r²SCAN+rVV10 run on bare (100) face of TiN, reaction [I]* + Ru(EtCp)2 → EtCp* + [I]Ru(EtCp) (Ru(EtCp)2 = bis(ethylcyclopentadienyl)ruthenium) at a full inhibitor layer of iodoethane (bound by EtI → C2H5* + I*; 1.7 per nm²), 1.78 nm² cell (remark: not checked against measurements) finished: overall energy change of reaction from isolated reactants to isolated products = 2.00 eV
r²SCAN+rVV10 run on pristine Mo(110), reaction Si(OH)(OtBu)3 → Si(OtBu)3* + OH* (Si(OH)(OtBu)3 = tris(tert-butoxy)(hydroxy)silane) at a full inhibitor layer of aniline (bound by aniline → C6H6N* + ½ H2; 2.6 per nm²), 1.54 nm² cell (remark: not checked against measurements; a product has no bond to the surface, and might desorb; other bonds change too; the inhibitors move aside, over an unknown barrier) finished: reaction energy to the adsorbed products, relative to the separated reactants = 0.51 eV
ωB97M-V//r²SCAN+rVV10 run on bare a-HfO2, reaction Ru(tmm)(CO)3 → Ru(tmm)(CO)2* + CO (Ru(tmm)(CO)3 = tricarbonyl(trimethylenemethane)ruthenium) at a full inhibitor layer of aniline (bound by aniline → C6H6N* + H*; 1.7 per nm²), 1.19 nm² cell (remark: not checked against measurements; one patch of a glass that a learned potential made) finished: reaction energy to the adsorbed products, relative to the separated reactants = 0.26 eV, overall energy change of reaction from isolated reactants to isolated products = 0.38 eV
rev-vdW-DF2//r²SCAN+rVV10 run on clean tungsten-terminated WC(0001), reaction MoO2Cl2 → MoO2Cl* + Cl* at a full inhibitor layer of aniline (bound by aniline → C6H6N* + ½ H2; 3.4 per nm²), less one molecule per cell,, 0.88 nm² cell (remark: not checked against measurements; the layer has a lower form) finished: reaction energy to the adsorbed products, relative to the separated reactants = -4.78 eV
r²SCAN+rVV10 run on pristine Co(0001), reaction [C4H9S]* + MoCl5 → Cl* + [C4H9S]MoCl4 at a full inhibitor layer of butanethiol (bound by BuSH → C4H9S* + ½ H2; 6.1 per nm²), 1.47 nm² cell (remark: not checked against measurements) finished: reaction energy to the adsorbed products, relative to the separated reactants = -0.90 eV
ωB97M-V//r²SCAN+rVV10 run on methylated amorphous SiO2 (a model of SiOCH), with 2.8 Si-CH3 and 1.4 OH per nm², carrying the product of O-H* + Mo(cht)(CO)3 → O-Mo(CO)3(cht·H)*, reaction Mo(CO)3(cht·H)* + H2 → Mo(CO)2(cht·H)(H2)* + CO, 1.45 nm² cell (remark: not checked against measurements; one patch of a glass that a learned potential made; the precursor's own reaction is doubtful; the slab may have a lower form) finished: reaction energy to the adsorbed products, relative to the separated reactants = 0.49 eV, overall energy change of reaction from isolated reactants to isolated products = 0.72 eV, by-product desorption energy = 0.23 eV
optB88-vdW//r²SCAN+rVV10 run on amorphous MoO3 with 4.1 OH per nm² (a model of molybdenum's native oxide), carrying the product of O-H* + Ru(tmm)(CO)3 → O-Ru(CO)3(tmm·H)*, reaction Ru(CO)3(tmm·H)* + H2 → Ru(CO)2(tmm·H)(H2)* + CO, 1.46 nm² cell (remark: not checked against measurements; one patch of a glass that a learned potential made) finished: reaction energy to the adsorbed products, relative to the separated reactants = 0.80 eV, overall energy change of reaction from isolated reactants to isolated products = 1.08 eV, by-product desorption energy = 0.28 eV
r²SCAN+rVV10 run on disordered RuO2 layer on Ru(0001), with 3.8 OH per nm² (a model of ruthenium's native oxide), reaction Ru(chd)(CO)3 → C9H7O3Ru* + H* (by C-H scission; Ru(chd)(CO)3 = tricarbonyl(1,3-cyclohexadiene)ruthenium), 1.57 nm² cell (remark: not checked against measurements; one patch of a glass that a learned potential made) finished: reaction energy to the adsorbed products, relative to the separated reactants = -1.61 eV
rev-vdW-DF2//r²SCAN+rVV10 run on bare Ru(0001), reaction Ru(acac)3 → Ru(acac)2* + acac* (Ru(acac)3 = tris(acetylacetonato)ruthenium), 1.57 nm² cell (remark: not checked against measurements) finished: reaction energy to the adsorbed products, relative to the separated reactants = -3.88 eV
r²SCAN+rVV10 run on pristine Cu(111), reaction HfCl4 → HfCl3* + Cl* at a full inhibitor layer of isopropanol (bound by iPrOH → C3H7O* + ½ H2; 3.4 per nm²), 1.48 nm² cell (remark: not checked against measurements; includes a rearrangement of the surface; the inhibitors move aside, over an unknown barrier) finished: reaction energy to the adsorbed products, relative to the separated reactants = -2.18 eV
rev-vdW-DF2//r²SCAN+rVV10 run on model of the native oxide film on cobalt, wurtzite CoO(0001) with bridging OH at a surface density of 5.7 nm⁻², reaction O-[C4H12NSi]* + Hf(NMe2)4 → O-Hf(NMe2)3* + [C4H12NSi]NMe2 (Hf(NMe2)4 = tetrakis(dimethylamido)hafnium) at a full inhibitor layer of bis(dimethylamino)dimethylsilane (bound by SiMe2(NMe2)2 + H* → SiC4H12N* + C2H7N; 2.8 per nm²), less one molecule per cell,, 1.40 nm² cell (remark: not checked against measurements; this method nearly closes the oxide's gap) finished: overall energy change of reaction from isolated reactants to isolated products = -0.25 eV
r²SCAN+rVV10 run on uncovered cubic TaN(100) in a distorted form, reaction Hf(OiPr)4 → C12H27HfO4* + H* (by C-H scission, with the H going to the surface's N; Hf(OiPr)4 = tetraisopropoxohafnium), 1.54 nm² cell (remark: not checked against measurements; a structure isn't fully relaxed; the ideal slab's distortion is peculiar to this cell) finished: reaction energy to the adsorbed products, relative to the separated reactants = -4.01 eV
r²SCAN+rVV10 run on pristine W(110), reaction [C6H5N]H* + Hf(OiPr)4 → [C6H5N]Hf(OiPr)3* + iPrOH (Hf(OiPr)4 = tetraisopropoxohafnium) at a full inhibitor layer of aniline (bound by aniline → C6H6N* + ½ H2; 2.7 per nm²), 1.48 nm² cell (remark: not checked against measurements) finished: reaction energy to the adsorbed products, relative to the separated reactants = -1.13 eV
HSE06-D3(BJ)//r²SCAN+rVV10 run on a-Si3N4 with 4.3 NH2/nm² and 4.3 NH/nm², reaction N-H* + Ru(EtCp)2 → N-Ru(EtCp)* + EtCpH (Ru(EtCp)2 = bis(ethylcyclopentadienyl)ruthenium) at a full inhibitor layer of (3-aminopropyl)triethoxysilane (bound by APTES → SiC9H22NO3* + H*; 1.7 per nm²), 1.16 nm² cell (remark: not checked against measurements; its edge-sharing tetrahedra may be unusually reactive; one patch of a glass that a learned potential made; the reference layer relaxed to a lower form; the slab has a lower form) finished: reaction energy to the adsorbed products, relative to the separated reactants = 1.74 eV
ωB97M-V//r²SCAN+rVV10 with a CCSD(T) cluster correction run on Ge(100)-(2×1), with one H on each dimer atom, reaction Ge-H* + Si2H6 → Ge-SiH3* + SiH4, 1.28 nm² cell (remark: not checked against measurements; other bonds change too) finished: reaction energy to the adsorbed products, relative to the separated reactants = -0.66 eV, overall energy change of reaction from isolated reactants to isolated products = -0.48 eV, by-product desorption energy = 0.18 eV
r²SCAN+rVV10 run on clean CoSi2(111) terminated by a Si-Co-Si trilayer, reaction [C4H9S]* + MoCl5 → Cl* + [C4H9S]MoCl4 at a full inhibitor layer of butanethiol (bound by BuSH → C4H9S* + H*; 3.6 per nm²), 1.10 nm² cell (remark: not checked against measurements; other bonds change too) finished: reaction energy to the adsorbed products, relative to the separated reactants = -1.36 eV, overall energy change of reaction from isolated reactants to isolated products = 0.33 eV